Simulation summary

According to HSE, substitutional cadmium (Cd_Ge) in Ge (at the measured lattice, charge -1, spin 1/2, about Cs symmetry, nucleus: Ge with 3 Ge at 2.42 to 2.43 Å and 1 Cd at 2.58 Å, with the most spin) (remark: probably depends on the cell's size; sensitive to the k-mesh; the isotropic part lacks core polarization) has a principal ⁷³Ge hyperfine value (smallest in size) of -18.1 MHz, a principal ⁷³Ge hyperfine value (middle in size) of -18.4 MHz and a principal ⁷³Ge hyperfine value (largest in size) of -55.0 MHz.